compound	symmetry	case	method	remark	result
(11-20)-oriented PtCu₂ surface	P-3m1	6.7 Å film	r²SCAN+SOC	-	electronic DOS in a window of about ±0.2 eV centered on the Fermi energy 0.498 states/eV per atom
CuZnP₂O₇	C2	neutral copper antisite on the phosphorus site (CuP), 33-atom cell	DFT-PBEsol	-	net magnetic moment of the simulation cell (spin only) 3 μB; maximum spin magnetic moment on a single atom 0.734 μB
(10-11)-oriented RhPt₂Sn₄ surface	R-3m	10.9 Å film	hybrid DFT (HSE06)	doubtful	electronic DOS in a window of about ±0.2 eV centered on the Fermi energy 0.361 states/eV per atom
Ba₄RhP	P-1	-	DFT-PBEsol	-	V/N 45.2 Å³ per atom